DFT results

When Sn7ZnO8 in Pmm2 (-1.5% biaxial strain in the (001) plane) is calculated with r²SCAN+D3(BJ), the hole eff. mass (directional harmonic avg.) is 1.849 m_e and the half-trace of the in-plane stress tensor (compression negative) is -2.951 GPa.

We ran LDA on tetragonal NaBiTi₂O₆ in P4mm, #99 ((001) biaxial strain, ε = +1.5%) (remark: without LO-TO splitting) and found that its top zone-centre optical mode is 785 1/cm.

When orthorhombic Cd₃MnS₄ in Pmm2, #25 is calculated with PBEsol, the E_f is -0.60 eV per atom.

We ran PBEsol on trigonal CdZn₂S₂Se in P3m1, #156 ((0001) biaxial strain, ε = +2.4%) and found that its volume per atom is 22.7 Å³/atom.

We ran PET-MAD-S 1.6 (machine-learned potential) on monoclinic TiGeSi₄N₈ in Pm, #6 and found that its frequency of the lowest Γ-point optical mode (negative values denote imaginary frequencies) is 130.2 1/cm.

When rhombohedral In₂CTe in R3m, #160 ((0001) biaxial strain, ε = -1%) is calculated with PBEsol, the volume per atom is 23.8 Å³/atom.

We ran PBEsol on alpha-NaVO₃ in C2/c, #15 ((100) biaxial strain, ε = +0.5%) (remark: doubtful) and found that its hole eff. mass (directional harmonic avg.) is 4.342 m_e.

We ran PBEsol on Pb3Si in P3m1 and found that its E_f is 0.44 eV per atom.

When NbSnS4 in P-3m1 (on the lattice of TiSnS4) is calculated with PBE+D3(BJ), the frequency of the lowest Γ-point optical mode (negative values denote imaginary frequencies) is 36.58 1/cm.

We ran LDA on orthorhombic ordered SnS₀.₅Se₀.₅ in Amm2, #38 (P = 0.5 GPa) and found that its volume per atom is 23.8 Å³/atom.

We ran PBE on cubic ordered In₀.₂₅Al₀.₇₅As in P4̄3m, #215 (remark: doubtful) and found that its total (electronic + ionic) dielectric constant is 13.1.

When an ultrathin sheet of SnGeSb₄Te₈ (+2% uniaxial strain along the shortest lattice vector, other dimensions fixed) is calculated with PBE, the average nearest-neighbor distance is 3.027 angstrom, the thickness between the outermost atoms is 10.92 angstrom, the minimum first-shell distance around Sb is 2.983 angstrom and the longest Sb bond length in the first coordination shell is 3.267 angstrom.

We ran PBE on rhombohedral ZnSiN₂ in R3m, #160 (at the lattice parameters of ZnGeN₂) and found that its average nearest-neighbor distance is 1.836 angstrom and its average distance from the Si site to its 4 nearest neighbors is 1.898 angstrom.

When Mg4Zn4S5Se3 in R3m (-3% biaxial strain in the (0001) plane, other dimensions held) is calculated with PBEsol, the average nearest-neighbor distance is 2.350 angstrom, the minimum first-shell distance around S is 2.281 angstrom and the longest S bond length in the first coordination shell is 2.409 angstrom.

When Mg2CuGeO4 in Cm (-1.5% uniaxial strain along [001]) is calculated with rev-vdW-DF2, the volume per atom is 10.3 Å³/atom.

We ran PET-MAD-S 1.6 (machine-learned potential) on monoclinic LaHO₂ in P2₁/m, #11 ((001) biaxial strain, ε = -4.5%) and found that its strain energy is 23.86 meV atom⁻¹ and its half-trace of the in-plane stress tensor (compression negative) is -6.685 GPa.

We ran PBE on monoclinic ordered Ge₀.₈Si₀.₂ in C2/m, #12 (remark: doubtful: the gap is so narrow that the bands may be inverted) and found that its electron band mass is 0.02 m_e.

When trigonal GaAl₃B₂N₆ in P3m1, #156 is calculated with PBE, the volume per atom is 9.3 Å³/atom.

When InPS3 in C2/m (on the lattice of AgPS3) is calculated with mBJ (remark: doubtful), the electron band mass is 1.65 m_e.

We ran HSE06@PBE on MgHgS2 in R3m (-3.6% biaxial strain in the (0001) plane, other dimensions held) and found that its calculated minimum vertical band gap is 1.899 eV.

We ran r²SCAN on monoclinic Ti₄Pt₃NiSi₈ in Pm, #6 (uniaxially strained by +1% along [001]) and found that its N(E) within ~0.4 eV of E_F is 0.527 states/eV per atom.

When orthorhombic KYNiO₃ in Imm2, #44 is calculated with MACE-MPA-0 (machine-learned potential), the volume per atom is 13.9 Å³/atom.

When orthorhombic In₂AlP₂Sb in Imm2, #44 (+1.5% equibiaxial strain in (100), other strain components zero) is calculated with PET-OMAD-S (machine-learned potential) (remark: without LO-TO splitting), the top zone-centre optical mode is 360 1/cm.

We ran LDA on tetragonal Ni₂PtCuAl₂ in P4̄m2, #115 (P = 10 GPa) and found that its volume per atom is 13.8 Å³/atom.

We ran LDA on cubic PdFe in Pm3̄m, #221 (at the lattice parameters of CoFe) (remark: without LO-TO splitting) and found that its top zone-centre optical mode is 295 1/cm.

When tetragonal ordered PbS₀.₅Se₀.₅ in P4/mmm, #123 is calculated with WC, the frequency of the lowest Γ-point optical mode (negative values denote imaginary frequencies) is 27.04 1/cm.

We ran BLYP on β-Sn₃N₄ and found that its calculated electronic band gap is 0.00 eV. In experiments on Sn3N4 (γ, spinel, Fd-3m), the band gap is 1.55 eV.

When hexagonal Mg₁₀LiPb in P6̄2m, #189 is calculated with PET-OMat-S (machine-learned potential), the Hill shear modulus is 14.97 GPa, the Young's modulus E in the Hill approximation is 38.80 GPa, the C11 is 51.51 GPa, the C12 is 24.02 GPa, the C13 is 19.44 GPa and the C33 is 56.03 GPa.

We ran PBE on tetragonal SiO₂ in I4₁/amd, #141 and found that its energy difference ΔE with respect to the I4̄2d phase is 242.4 meV atom⁻¹.

We ran LAK on tetragonal Ta₄BC in I422, #97 and found that its N(E) within ~0.2 eV of E_F is 0.410 states/eV per atom.

We ran SevenNet-0 (machine-learned potential) on rhombohedral Mn₂ZrTiO₆ in R3, #146 ((0001) biaxial strain, ε = -0.75%) and found that its volume per atom is 11.9 Å³/atom.

When monoclinic TiSiO₄ in P2/c, #13 (P = 8 GPa) is calculated with PBE, the calculated electronic band gap is 2.49 eV.